formula, symmetry, system, measured, functional, remark, ionization energy [eV]
ordered Mg0.5Zn0.5O, P3m1, "(11-20)-oriented surface, thickness t = 4.9 Å", -, PBE, -, 5.7
B2NP, -, "(11-20)-oriented film, thickness ≈ 7 Å, indices referred to the ordered cell", -, PBEsol, -, 5.0
HfZrS4, C2/m, "sheet, 4 layers", -, PBE+D3(BJ), -, 6.3
Ga6TeS2Se3, -, isolated sheet, -, r²SCAN, doubtful, 6.0
ordered MoSe0.25S0.75Te, -, isolated sheet, -, PBEsol, doubtful, 5.8
V4GaS8, F-43m, "(001) surface, 4.8 Å film", -, r²SCAN, doubtful, 5.3
fluorite CdF2, -, "(111)-oriented surface, thickness t = 6.2 Å", "CdF2 (Fm-3m): ionisation energy = 11.7 eV (photoemission threshold, UPS)", WC, -, 8.2
2H-Si, -, "(0001)-oriented surface, H-terminated 12.6 Å slab", -, PBEsol, -, 4.5
cubic Na3SbSe4, -, "(001)-oriented surface, thickness t = 14.8 Å", -, PBEsol, -, 5.6
Bi3SbSe6, -, sheet, -, LDA, -, 5.9
HgZnS2, R3m, "(11-20) surface, 4.0 Å film", -, PBE, -, 5.8
ordered Ga0.5Al0.5N, P4/mmm, "(110)-oriented surface, thickness t = 8.3 Å", -, PBE, -, 4.3